1. dehydrated amorphous SiO2 surface exposing strained silicon atoms and bearing 1.4 free OH groups per square nanometer, surface Si atom (bonded to 4 O, and to N of the adsorbate; 1.4 Å below the adsorbate-free surface's top heavy atom) beside intact adsorbed Hf(NEtMe)4, adsorbed at an areal density of 0.69/nm²: r2SCAN+rVV10 (remark: one small patch, and a learned potential made the glass; the surface is metastable, as it has a lower form; at best metastable, as a reacted form is lower) d_min(Si–O) 1.68 Å, longest Si–O bond length 1.91 Å, Si–N(ads) bond length 1.88 Å